compound, symmetry, system, functional, result, experiment
alpha-aluminum, -, -, PBEsol, D(E) averaged from about 0.2 eV below to about 0.2 eV above E_F 0.391 states/eV per atom; polycrystalline shear modulus in the Voigt-Reuss-Hill approximation 34.78 GPa; Hill Young's modulus E_H 91.57 GPa; energy relative to hcp -32.79 meV per atom; Hill-averaged Poisson ratio 0.317; polycrystalline longitudinal sound velocity 6.839 km s⁻¹, "shear modulus 26.1 GPa (293 K), Young's modulus 71 GPa (350 K), Poisson's ratio 0.34 (bulk), longitudinal speed of sound 6300 m/s (293 K)"
intermetallic ZnAl7, "P4/mmm, tetragonal", -, PBEsol, D(E) averaged from about 0.2 eV below to about 0.2 eV above E_F 0.380 states/eV per atom, -
tantalum ditelluride, "P63/mmc, hexagonal", -, PBE, D(E) averaged from about 0.2 eV below to about 0.2 eV above E_F 0.925 states/eV per atom, -
TaSi2C3, "Imm2, orthorhombic", -, rev-vdW-DF2, D(E) averaged from about 0.2 eV below to about 0.2 eV above E_F 0.217 states/eV per atom, -
SnSi2 (tin silicide), "I4/mmm, tetragonal", -2.25% (110) biaxial strain, PBE, D(E) averaged from about 0.2 eV below to about 0.2 eV above E_F 0.452 states/eV per atom; ⟨v_F⟩ 12.91 10⁵ m/s, -
InAuPdSn, P3m1, on the lattice of InAuNiSn, r²SCAN, D(E) averaged from about 0.2 eV below to about 0.2 eV above E_F 0.391 states/eV per atom; ⟨v_F⟩ 9.883 10⁵ m/s, -
Be2SbTaAs4, "Pmm2, orthorhombic", -, MS2, D(E) averaged from about 0.2 eV below to about 0.2 eV above E_F 0.418 states/eV per atom, -
Sn2Si3Ge5, R3m, -4.5% uniaxial strain along [1-100], PBE, D(E) averaged from about 0.2 eV below to about 0.2 eV above E_F 0.091 states/eV per atom; energy relative to the unstrained structure 14.46 meV per atom; axial stress under uniaxial loading (tensile positive) -3.949 GPa, -